First-principles data

Crystal	Symmetry	Case	Method	Remark	Result
Ni$_{8}$Ge	I4/mmm	-	r²SCAN	-	percent change of axes for 1 percent of volume (a) 0.35; percent change of axes for 1 percent of volume (c) 0.31
ilmenite-type calcium tin oxide	-	holes in the valence band	PBEsol on HSE06 bands	The power factor isn't converged with the carriers' mesh of wavevectors; At their thermal speed the carriers would travel less than 0.5 nm between collisions, so transport in bands, which the calculation assumes, doesn't hold	highest phonon energy 81 meV
DySBr	Pmmn	-	r2SCAN+rVV10	-	mean phonon frequency (Dy) 108 cm-1; mean phonon frequency (S) 242 cm-1; mean phonon frequency (Br) 104 cm-1
c-Zr3N4	I-43d	-	r²SCAN	-	mean longitudinal polar phonon 75 meV